Computed values

MnTe₂, film, in (001) orientation,, thickness ≈ 8 Å by DFT-r2SCAN => density of electronic states g(E) within roughly 0.2 eV on either side of the Fermi level 0.371 states/eV per atom, electron spin polarization in an energy window around E_F 72.35 %, maximum site-projected spin moment 3.647 Bohr magnetons
cubic K₂TaNbO₆ in Fm3̄m, neutral vacancy on the K sublattice (V(K)), 40-atom simulation cell, with respect to the elemental phases by AM05 (remark: doubtful: it includes the strain energy of another functional's geometry) => formation energy E_f 4.1 eV
monoclinic Y₄In₄AlGaN₁₀ in P2/m by SevenNet-0+D3(BJ) (machine-learned potential) => K_0 163 GPa
orthorhombic HfTa₃(010) surface in Cmmm, film thickness 9.5 Å by PET-OMAD-S (machine-learned potential) => surface energy per unit area 2.1 J m⁻²